Calculated properties

* DyPSe4 (P-1): Boltzmann equation in the hybrid HSE06+D3 (remark: relaxed again to a c axis 16% shorter than its try's) ratio of largest to smallest principal lattice thermal conductivity at 300 K from the phonon Boltzmann equation at the HSE06 level 2.30, relative weight of the Wigner coherence term in κ_lat at 300 K (BTE with the HSE06 hybrid functional) 5.66 %, average phonon linewidth as a percentage of frequency at 300 K from a BTE calculation at the HSE06 level 1.62 %, HSE06 lattice thermal conductivity along the least conductive direction at 300 K 0.96 W/(m K), HSE06-BTE ⟨κl⟩ at 300 K 1.66 W/(m K)